DFT results

r²SCAN run on millerite (NiS) finished: formation energy per atom = -0.47 eV atom⁻¹; vs experiment: formation enthalpy -82 kJ/mol (millerite, 298.15 K)
LDA run on GaScAl2O6 in Imm2 (remark: doubtful: it includes the strain energy of another functional's geometry) finished: formation energy per atom = -3.11 eV atom⁻¹
GGA-PBEsol run on W2TaSi3 in Cm finished: formation energy per atom = -0.32 eV atom⁻¹
SevenNet-l3i5 (machine-learned potential) run on Rb2DyCuCl6 in Fm-3m finished: formation energy per atom = -1.82 eV atom⁻¹
GGA-PBE run on BiPO4 in Cmmm finished: formation energy per atom = -1.26 eV atom⁻¹; vs experiment: BiPO4 (monoclinic, P21/c): formation enthalpy -1173 kJ/mol, or -2.026 eV/atom
LDA run on Al4P3As in Amm2 finished: formation energy per atom = -0.57 eV atom⁻¹
r²SCAN run on cubic PbZrO3, started as Pmmm finished: formation energy per atom = -2.71 eV atom⁻¹
r²SCAN+rVV10 run on Hf3Zr3C4 in P3m1 (remark: doubtful: it includes the strain energy of another functional's geometry) finished: formation energy per atom = -0.89 eV atom⁻¹